First-principles data

| Formula | Symmetry | System | Method | Remark | Result |
|---|---|---|---|---|---|
| AlZrCN | P4/mmm | -0.75% biaxial strain in the (001) plane | PBE | - | calculated band gap 0.00 eV |
| ZrPtS4 | P2/m | -1% biaxial strain in the (100) plane | rev-vdW-DF2 | - | hole mass (harmonic mean over directions) 0.557 m_e; energy relative to the unstrained cell 1.878 meV/atom; mean in-plane stress, positive in tension -1.496 GPa |
| cadmium nickel bromide (CdNi2Br6) | - | 2D sheet, ΔL/L_0 = +2% along the in-plane direction orthogonal to a shortest lattice vector, other dimensions clamped | LDA | - | net moment 0.44 μB/atom |
| B2 ScAg | Pm-3m | - | PBEsol | - | density of states within about 0.2 eV of the Fermi level 0.841 states/eV per atom; mean Fermi velocity 4.430 10⁵ m/s; shear modulus (Hill average) 30.71 GPa; Young's modulus (Hill average) 82.91 GPa; elastic constant C11 112.9 GPa; elastic constant C12 81.80 GPa |
| Al2PAs | P-4m2 | - | PBEsol | - | calculated band gap 1.11 eV |
| Mg4As2O9 | P-3c1 | -3.6% biaxial strain in the (0001) plane | r2SCAN | doubtful: it includes the strain energy of another functional's geometry | energy relative to the unstrained cell 10.10 meV/atom |
| t-tellurium | - | shear strain of +2.25% between the [1-100] and [11-20] directions | PET-MAD-S 1.6+D3(BJ) (machine-learned potential) | - | lowest optical phonon at the zone centre (negative if imaginary) 85.29 cm⁻¹ |
| CuAu-ordered In0.5Ga0.5Sb | P-4m2, tetragonal | +2% biaxial strain in (001), no Poisson relaxation | PET-OMAD-S+D3(BJ) (machine-learned potential) | without LO-TO splitting | top optical phonon 198 cm-1 |